Simulation summary

We ran HSE03 on the (100) CaAl2Te4 surface (P4/nbm) (8.0 Å film) and found that its calculated band gap E_g is 2.6 eV.

When the (110) MgLa2Zn surface (P4/mmm) (8.0 Å film) is calculated with r2SCAN+SOC, the calculated band gap E_g is 0.0 eV.

When the (110) Sr3Ca4Zn surface (P4/mmm) (11.0 Å film) is calculated with HSE06, the calculated band gap E_g is 0.0 eV.

We ran HISS on LaTaN2O (Pmc21) and found that its calculated band gap E_g is 2.5 eV. In the lab, LaTaN2O (phase not stated) shows an optical gap of 2.0 eV (powder, diffuse reflectance onset).

We ran mBEEF on the (101) CaSc4Zn5 surface (P4/mmm) (9.9 Å film) and found that its calculated band gap E_g is 0.0 eV.

When La3Au2 (Fmmm) is calculated with r2SCAN+D3(BJ)-ATM, the calculated band gap E_g is 0.0 eV.

When Sc7Co2S2 (Imm2) is calculated with PBEsol, the calculated band gap E_g is 0.0 eV.

When the (110) surface of Bi2Ge2O7 (C2/m) (11.3 Å film) is calculated with HSE12, the calculated band gap E_g is 3.8 eV.